crystal & symmetry & case & functional & remark & substitutional energy [eV] \\
\hline
PtZrSi & P6₃mc, No. 186 & copper atom occupying a platinum lattice site (Cu_Pt), 1-in-12 replacement & HSE06 & - & 2.10 \\
InAsS₃ & - & silicon atom occupying an arsenic lattice site (Si_As) in a sheet, 1-in-4 replacement & HSE06 & - & -0.18 \\
ZnPt₂Ti₃ & Pmma, No. 51 & hafnium atom occupying a titanium lattice site (Hf_Ti) (next to 4 Pt, 4 Ti and 4 Zn), 1-in-12 replacement & r2SCAN & doubtful: it includes the strain energy of another functional's geometry & 0.18 \\
Sr2Ni2As2N & C2/m & Sn substituting for As, 1 in 8 & MACE-MPA-0 (machine-learned potential) & - & 0.67 \\
Mo₅V₃N₈ & P3̄m1, No. 164 & arsenic atom occupying a nitrogen lattice site (As_N) (next to 3 Mo and 3 V), 1-in-16 replacement & r2SCAN & - & 3.72 \\
SnPb₂Se₃ & P2/m, No. 10 & sulfur atom occupying a selenium lattice site (S_Se) (site 3 of 4), 1-in-12 replacement & r2SCAN & doubtful: the cells may differ in a second way, such as a distortion that only some of them made, so their differences needn't come from the stated change & -0.05 \\
LiLa2FeO6 & R-3 & V substituting for Fe, 1 in 4 & r2SCAN+rVV10 & not the ground state & -4.12 \\
In₂Zn₃Se₆ & R3, No. 146 & mercury atom occupying an indium lattice site (Hg_In) (site 2 of 2), 1-in-6 replacement & HSE06 & doubtful: it includes the strain energy of another functional's geometry & 2.22 \\